First-principles data

At the r2SCAN+U+rVV10 level, AuCrF7 [P-1] shows an E_f of -1.92 eV/atom.

At the r2SCAN level, Cs4WS5 [P21] shows an E_f of -1.19 eV/atom.

At the r2SCAN level, Sr3Ge2O7 [I4/mmm] shows an E_f of -2.58 eV/atom.

At the r2SCAN level, LaTa2NbN6 [C2/m] shows an E_f of -1.24 eV/atom.

According to r2SCAN, MnCo3Al4 [P4/mmm] has an E_f of -0.45 eV/atom.

At the r2SCAN+rVV10 level, La2ZnNiS5 [P4/ncc] shows an E_f of -1.54 eV/atom.

According to r2SCAN, Sr2S [P-3m1] (no spin) has an E_f of -1.60 eV/atom.

At the r2SCAN level, Tb2Cu3Cr3Te6 [P-3m1] shows an E_f of -0.34 eV/atom.